crystal & space group & system & functional & remark & result \\
\hline
defect chalcopyrite CdAl2Te4 & I-4 & - & LDA & - & ε$_{s}$ 10.9 \\
monoclinic KSc$_{2}$AgTe$_{4}$ & P2/m & - & PET-MAD-S 1.6 (machine-learned potential) & without LO-TO splitting & highest optical phonon frequency at Γ 264 cm⁻¹ \\
hexagonal ThRh$_{2}$ & P6$_{3}$/mmc & P = 3 GPa & PBEsol & - & density of electronic states g(E) within roughly 0.2 eV on either side of the Fermi level 0.256 states/eV per atom \\
trigonal In$_{3}$GaTe$_{2}$Se$_{2}$ & P3m1 & - & HSE06@PBE & doubtful: a single step from semilocal orbitals may not be sound here & calculated band gap 0.00 eV \\